Cr [Im-3m] by PBEsol → a 2.814 Å; vs measured: a = 2.89 Å (bcc, 300 K)
Cu3N [No. 221] by r2SCAN-L → a 3.809 Å; vs measured: a = 3.807 Å (ReO3 type)
diamond-cubic Ge [No. 227], at the r²SCAN equilibrium geometry by r2SCAN with independent particles and HSE06's gap → high-frequency dielectric constant 15.3; vs measured: electronic permittivity = 16 (diamond, 298 K)
NiWO4 [No. 13] by PBEsol → high-frequency dielectric constant 10.2